Computed values

| compound | space group | system | theory | share of the heat-carrying phonons' scattering that is by four-phonon collisions at 100 K by the Boltzmann equation in r2SCAN+U [%] | free path beyond which half of the heat is carried at 100 K by the Boltzmann equation in r2SCAN+U [nm] |
|---|---|---|---|---|---|
| Cu<sub>3</sub>ZnV<sub>4</sub>O<sub>14</sub> | #1 | temperature: 100 | r2SCAN+U | 20.3 | 48.5 |
| mullite-type YMn2O5 | - | temperature: 100 | r2SCAN+U | 0.60 | 567.7 |